crystal	space group	case	functional	remark	result
breakdown of W(CH3)2(CH) already adsorbed on tungsten (110) into W(CH3)(CH)* and CH3*	-	-	harmonic transition-state theory on optB88-vdW//rev-vdW-DF2	the same calculation in rev-vdW-DF2 missed its lab check on barriers; an earlier saddle may be higher	log10 of the forward rate coefficient in s⁻¹ at 200 °C 6.6; log10 of the forward rate coefficient in s⁻¹ at 300 °C 7.7; log10 of the forward rate coefficient in s⁻¹ at 400 °C 8.4; common logarithm of the rate constant of the back reaction in s⁻¹ per site, at 300 °C and unit coverages 6.6
interstitial H near the interface of amorphous ZrO2 on amorphous Al2O3	-	4.7 Å into the amorphous Al2O3 from interface 2, bonded to 1 O at charge +1, bonded to 2 Al at charge -1	HISS	one site in one model; its depth differs with its charge; the same calculation in HSE06 missed its lab check	effective U for charge state 0 -3.40 eV
H interstitial near the amorphous HfO2/amorphous SiO2 interface	-	amorphous HfO2 layer, 4.0 Å away from interface 1, bonded to 1 oxygen when the charge is +2 and to 3 hafnium when it is -1	HISS	one site in one model; its depth differs with its charge; the same calculation in HSE06 missed its lab check	+1/-1 trap level above the valence band edge of amorphous HfO2 4.60 eV
the reactant complex of the gas-phase protolysis Ir(acac)(cod) + HN(CH3)2 → Ir(N(CH3)2)(cod) + Hacac	-	singlet; Hacac: acetylacetone (enol), acac: acetylacetonate, cod: 1,5-cyclooctadiene	ωB97X-D3(BJ)	-	Ir-O bond length (bond that breaks during the reaction) 2.08 Å; Mayer bond order of the Ir–O bond broken in the reaction 0.71; H-N bond length (bond that breaks during the reaction) 1.02 Å; Mayer bond order of the H–N bond broken in the reaction 0.93; distance between the Ir and N atoms that become bonded in the reaction 2.38 Å; MBO(Ir–N) for the bond formed during the reaction 0.21
Si(111)–Si3N4 interface	-	N atom (bonded to 1 H at 1.01 Å and 2 Si at 1.76 to 1.77 Å; 2.4 Å from the defect's centre; 1.2 Å into the amorphous Si3N4 from the interface) at an N vacancy (charge -1; 2.2 Å into the amorphous Si3N4 from the interface) in a stack	DFT-HSE06	one small model of the interface	N IAO charge (ground state) -0.99 e
InGaAs2	-	primary Ga recoil, CuAu-ordered zinc blende, 4 As nearest neighbours, 144-atom supercell at 0 K, recoil along [0.79 -1 -0.08], 30° from the nearest bond direction, impact parameter 0.6 Å to the Ga atom 4.1 Å ahead, single trajectory, 13.1 eV recoil energy	PBEsol on r²SCAN geometries	not checked against measurements	trajectory's peak potential energy above that of the defect-free crystal 8.88 eV
N2 adsorbed on Ru(0001) precovered with 2.9 PF3 per nm²	-	1.02 nm² cell	r²SCAN+rVV10//rev-vdW-DF2	the same calculation in rev-vdW-DF2 missed its lab check on clean surfaces	adsorption energy E_ads (negative = bound) -0.87 eV; change in adsorption energy relative to the clean surface (positive = weaker binding) -0.03 eV
hydroxylated α-cristobalite SiO2(101) (single silanols, 4.9 OH/nm²)	-	band of the symmetric C-H stretch of CH3 bonded to C (3 modes per cell) at the reacting site after the step O-H* + Hf(OEt)4 → O-Hf(OEt)3* + EtOH, 1.6 nm² supercell	r²SCAN+rVV10	such values missed their lab check in r2SCAN+rVV10; the product may have lower forms	intensity-weighted mean harmonic frequency 3013 cm-1; anharmonic wavenumber ν̃_anh (Morse approximation) 2885 cm-1; harmonic wavenumber with deuterium substituted for hydrogen 2166 cm-1
In-Zn-O in the amorphous phase (In:Zn at. ratio 1:1)	-	In atom (bonded to 5 O; to 6 O without the defect; 2.80 Å from the defect) at interstitial H (charge -1; as a hydroxyl; nearest metals Zn at 2.5 Å, Zn at 2.7 Å, In at 2.8 Å, In at 2.8 Å and In at 3.0 Å)	HSE06 on r²SCAN geometries	such values missed their lab check, which had only other elements; a learned potential made the glass; it may ionize in a larger cell; metals trap two of the electrons, and in HSE06 such forms are almost never as stable as charge +1	¹¹⁵In NQCC (C_Q) 223 MHz
GaN	-	O substituting for N adjacent to Li substituting for Ga, charge 0, spin 1/2, about Cs symmetry, nucleus: Ga with 4 N at 1.92 to 1.96 Å, 1.94 Å from the atom with the most spin, mean of 2 alike	DD-PBE0 on HSE06 geometries	-	⁶⁹Ga quadrupole coupling constant 15.3 MHz; integrated spin magnetization in the atom's Voronoi volume -0.006 electrons
zeta-Nb2O5	-	interstitial Ni, at the chemical-potential limit giving the lowest formation energy, Δμ(Ni) = 0 eV (elemental reference)	r²SCAN with HSE06 band edges	a lower state may be missing; not checked against measurements	defect formation energy of the +4 charge state for E_F at the valence band edge -8.72 eV; defect formation energy of the +3 charge state for E_F at the valence band edge -7.35 eV; defect formation energy of the +2 charge state for E_F at the valence band edge -5.83 eV; defect formation energy of the +1 charge state for E_F at the valence band edge -2.25 eV; defect formation energy of the 0 charge state for E_F at the valence band edge 1.53 eV; formation energy with the Fermi level at midgap -1.77 eV
aqueous [Fe(NH2OH)2(H2O)4]²⁺	-	octahedral, quintet, ligand bound by 1 O on N and 1 amine N, protonated at O on N and amine N; ligand, in any protonation state: hydroxylamine	B3LYP-D4/C-PCM with no outer waters	-	bond distance d(O–H) for the H with the most positive atomic charge 0.971 Å; vibrational zero-point energy 482.4 kJ mol⁻¹; number of atoms coordinated to Fe 6
luzonite Ga3AlAs4	P-43m	Sb on Al's site, an ordered alloy	DFT-r2SCAN	-	net atomic charge of Sb from Bader analysis, defect charge state +2 0.59 e; net atomic charge of Sb from Bader analysis, defect charge state +1 0.59 e; net atomic charge of Sb from Bader analysis, defect charge state 0 0.59 e
Nb_6 on α-Al2O3(0001) with 15.3 μ-OH per nm² (hydroxylated surface)	-	lowest-energy structure found, unreacted with the surface	rev-vdW-DF2	the same calculation in r2SCAN+rVV10 missed its lab check; may include a change of the surface itself; rests on an intact structure that is metastable against reacting with the surface	cluster binding energy per atom vs. separated adatoms on the surface (positive = bound) 3.40 eV; energy required to detach a single atom from the cluster onto the bare surface as an isolated adatom 4.16 eV; formation energy per atom relative to the bulk metal 2.46 eV; fragmentation energy into adsorbed clusters of 4 and 2 atoms 4.84 eV; fragmentation energy into adsorbed clusters of 3 and 3 atoms 5.66 eV
hydroxylated anatase TiO2(001), with 4.7 terminal OH per nm²	-	O atom (bonded to C, and to Ti of the surface) of intact adsorbed MeCHO, coverage 0.78 per nm²	r²SCAN ΔSCF on r²SCAN+rVV10 geometries	the real surface's full reconstruction is left out; at best metastable, as a reacted form is lower; less sure, as electrons probably drifted into a level that the hole pulls down	O 1s core ionization energy (relative to the vacuum level of the surface with no adsorbate, calibrated using one experimental peak) 538.35 eV; binding energy offset of the oxygen 1s photoemission peak from the substrate's own peak 2.70 eV; O 1s final-state shift vs. the substrate line 1.66 eV
Hf + Hg system (two neutral atoms in free space)	-	minimum-energy electronic state among those found	scalar-relativistic r²SCAN	-	gap from the lowest to the next electron configuration found with the atoms 1 Å apart 0.04 eV; gap from the lowest to the next electron configuration found with the atoms 1.1 Å apart 0.33 eV; gap from the lowest to the next electron configuration found with the atoms 1.2 Å apart 0.56 eV; gap from the lowest to the next electron configuration found with the atoms 1.3 Å apart 0.64 eV; gap from the lowest to the next electron configuration found with the atoms 1.4 Å apart 0.68 eV; gap from the lowest to the next electron configuration found with the atoms 1.5 Å apart 0.64 eV
aqueous oxidation of the Si-Sb bond of SiH2(OH)-SbH2 (a cluster model of antimony-doped silicon) by ClO⁻	-	3 addl. explicit H2O, 1 M etchant, alt. path (not lowest found), stepwise oxidation	ωB97M-V/SMD//B3LYP-D4	this method missed its lab check; only the oxidant's O transfer was searched, and its Cl transfer may be much faster	free energy of activation ΔG_act (25 °C, max. rise from reactants or any prior minimum) 35.7 kJ mol⁻¹
bare Rh(111) surface	-	N atom (bonded to H, and to 3 Rh of the surface) of intact adsorbed NH, surface coverage 1.01 nm⁻²	PBEsol ΔSCF on r²SCAN+rVV10 geometries	-	N 1s core-level binding energy (CLBE, Fermi-level reference, aligned to one measured peak) 397.88 eV
hydroxylated rutile SnO2(110), with 4.7 terminal OH and 4.7 bridging OH per nm²	-	ordered monolayer of the aminosilane C8H21NSi (O-H* + R-SiMe2(NMe2) → O-SiMe2R* + HNMe2, R = butyl), packing density 3.11 molecules/nm², 2 per supercell	r²SCAN+rVV10 on rev-vdW-DF2 geometries	not checked against measurements; sensitive to the slab's thickness	SAM formation energy per molecule vs the unfunctionalized surface and gas-phase precursor (negative if exothermic) -0.66 eV
a-InGaZnO4 (low density, 5.53 g/cc)	-	metal atom (of those within 4 Å) whose 1s level changes most at an O vacancy (charge +2)	HSE06 ΔSCF on r²SCAN geometries	not checked against measurements; a learned potential made the glass; without the cell's charged background, about 0.2 eV higher per unit of positive charge; some sites include a lasting rearrangement of the glass	average Zn 2p binding energy shift for 9 sites occupied by Zn, with respect to the Zn average in the defect-free film 0.77 eV; ΔE_B(Zn 2p) relative to the Zn average in the defect-free film (minimum of 9 Zn sites) -0.22 eV; Zn 2p binding energy minus its mean over Zn atoms in the defect-free film, highest of 9 sites where the atom in question is Zn 1.19 eV; Zn 2p core-level shift (CLS) averaged over the 6 sites with 3 O as bonded neighbours and referenced to the mean Zn binding energy in the defect-free film 0.97 eV
β-Ga2O3	C2/m	Pt on Ga's site, charge +1, on the Ga site with 6 O at 1.94 to 2.07 Å, atom: O with 2 Ga at 1.86 to 1.97 Å and 1 Pt at 2.01 Å, 2.0 Å from the defect	HSE06 ΔSCF on r²SCAN geometries	such values missed their lab check	oxygen 1s core-electron binding energy minus its value at the same site in the defect-free lattice 0.82 eV; ΔE_B(O 1s) relative to the perfect-crystal O site average 0.59 eV
sulfur vacancy with an added nitrogen atom near the interface of amorphous SiO2 deposited on monolayer MoS2	-	1.5 Å from interface 1, on the MoS2 monolayer side	HSE06+D3(BJ)	one site in one model	total spin moment in charge state -1 0.00 Bohr magnetons; closest-neighbor bond length of the N atom, to Mo, charge state -1 1.997 Å; atomic charge of N in the intrinsic atomic orbital basis, charge state -1 -0.70 e
GaAlSb2	#115	interstitial H, chemically ordered alloy	r²SCAN+rVV10 with HSE06 band edges	a lower state may be missing; spin-orbit coupling matters here, and is left out	charge-state transition level (−1/+1) referenced to the VBM 0.48 eV; charge-state transition level (−1/+1) under the CBM 0.61 eV
amorphous In-Ga-Zn-O (In:Ga:Zn = 1:1:2)	-	Zn atom (bonded to 4 O; 3.64 Å from the defect) at an O vacancy holding one H (charge +1; as H on metal; the missing O was bonded to 2 Ga and 1 Zn; nearest metals Ga at 1.8 Å, Zn at 2.2 Å, Ga at 2.9 Å, Zn at 3.1 Å and Zn at 3.2 Å)	HSE06 on r²SCAN geometries	such values missed their lab check; a learned potential made the glass; includes a lasting rearrangement of the glass; the sign means little, as η is near 1	nuclear quadrupole coupling constant C_Q of ⁶⁷Zn 9.5 MHz